At the phonons alone in PBEsol, at 300 K level, orthorhombic NaAgAl (space group Cmcm) shows an electron mean free path at room temperature of 15.5 nm. At the phonons alone in PBEsol, at 300 K level, cubic LiMgPdAl (space group F-43m) shows an electron mean free path at room temperature of 16.8 nm. At the phonons alone in PBEsol, at 300 K level, antiperovskite Y3SnC shows an electron mean free path at room temperature of 8.1 nm. At the phonons alone in PBEsol, at 300 K level, hexagonal BaCo2Al9 (space group P6/mmm) shows an electron mean free path at room temperature of 22.0 nm. At the phonons alone in r²SCAN, at 300 K level, tetragonal La3Ta2N6 (space group I4/mmm) shows an electron mean free path at room temperature of 7.7 nm. At the phonons alone in r²SCAN, at 300 K level, cubic Sc2TcAu (space group Fm-3m) shows an electron mean free path at room temperature of 29.1 nm. At the phonons alone in PBEsol, at 300 K level, orthorhombic LiMg2Pt2 (space group Immm) shows an electron mean free path at room temperature of 24.3 nm. According to phonons alone in PBEsol, at 300 K, C15 LuAl2 has an electron mean free path at room temperature of 6.8 nm. According to phonons alone in PBEsol, at 300 K, hexagonal ThIrAl (space group P-62m) has an electron mean free path at room temperature of 5.0 nm. At the phonons alone in PBEsol, at 300 K level, rhombohedral BaGaH (space group R-3m) shows an electron mean free path at room temperature of 7.0 nm. At the phonons alone in PBEsol, at 300 K level, LiIr3 (space group Imm2) shows an electron mean free path at room temperature of 5.8 nm. At the phonons alone in PBEsol, at 300 K level, tetragonal YIr2Ge2 (space group I4/mmm) shows an electron mean free path at room temperature of 7.3 nm. At the phonons alone in PBEsol, at 300 K level, cubic Ca2MgCd (space group Fm-3m) shows an electron mean free path at room temperature of 9.3 nm. At the phonons alone in PBEsol, at 300 K level, V2ZnC (space group P63/mmc) shows an electron mean free path at room temperature of 5.6 nm. According to phonons alone in r²SCAN, at 300 K, tetragonal GaHf2GeTe2 (space group P-4m2) has an electron mean free path at room temperature of 13.9 nm. At the phonons alone in PBEsol, at 300 K level, NaRu2P2 (space group I4/mmm) shows an electron mean free path at room temperature of 5.8 nm. According to phonons alone in PBEsol, at 300 K, trigonal LiYCu2P2 (space group P-3m1) has an electron mean free path at room temperature of 24.0 nm. At the phonons alone in PBEsol, at 300 K level, CaZn2 (space group Imma) shows an electron mean free path at room temperature of 7.8 nm. According to phonons alone in PBEsol, at 300 K, tetragonal CsTi2Bi2N (space group P4/mmm) has an electron mean free path at room temperature of 3.1 nm. At the phonons alone in PBEsol, at 300 K level, tetragonal MgAl2 (space group I4/mmm) shows an electron mean free path at room temperature of 15.2 nm. According to phonons alone in PBEsol, at 300 K, RuO2 (space group P42/mnm) has an electron mean free path at room temperature of 4.3 nm. According to phonons alone in PBEsol, at 300 K, tetragonal LaPd2Si2 (space group I4/mmm) has an electron mean free path at room temperature of 7.1 nm. According to phonons alone in PBEsol, at 300 K, rhombohedral NaPd3HgS2 (space group R-3m) has an electron mean free path at room temperature of 18.2 nm. According to phonons alone in PBEsol, at 300 K, tetragonal Cu7Sb (space group P4/mmm) has an electron mean free path at room temperature of 15.8 nm.